Computed values

## Pb3NiY5 [P63/mcm], substitutional gold on the nickel site (Au_Ni), 1 out of 4
r2SCAN+rVV10 results
substitutional energy: -0.96 eV

## Sn2La5O12 [C2/m], substitutional thallium on the tin site (Tl_Sn), 1 out of 4
HSE06 results
remark: doubtful: it includes the strain energy of another functional's geometry
substitutional energy: 5.63 eV

## Hf3Ge2 [P4/mbm], substitutional tungsten on the germanium site (W_Ge), 1 out of 12
rev-vdW-DF2 results
remark: doubtful: it includes the strain energy of another functional's geometry
substitutional energy: 2.72 eV

## Ta5HfN6 [P-3m1], substitutional carbon on the nitrogen site (C_N) (site 3 of 3), 1 out of 24
r2SCAN results
substitutional energy: 1.30 eV